GGA-PBEsol predicts that Ni₂CrZn₅O₈ [#123] has a cell volume per atom of 9.5 Å³ per atom.
HSE06+D3(BJ) gives Bi2Te3-type In₂Te₃ a N(E) within ~0.2 eV of E_F of 0.168 states/eV per atom.
HSE06@PBE gives orthorhombic Sr₂Ge [#62] a computed direct gap E_g,dir of 0.848 eV.
HSE12s gives NiBa₃O₄ [#167] a total magnetic moment per atom of 0.25 μ_B/atom.
GGA-PBEsol predicts that Mo₂TiHfSi₄ [#25] (under 3 GPa) has a N(E) within ~0.2 eV of E_F of 0.423 states/eV per atom.
r2SCAN+SOC predicts that Mo₆TaZr [#38] (remark: doubtful) has a N(E) within ~0.2 eV of E_F of 0.490 states/eV per atom.
DFT-LDA gives GaIr₂Ti [#139] (-2% strain applied along the [001] axis) a computed band-gap energy of 0.00 eV.
DFT-LDA gives NaCs₂NF₆ [#225] (remark: doubtful) a reciprocal of the direction-averaged inverse hole effective mass of 6.317 mₑ.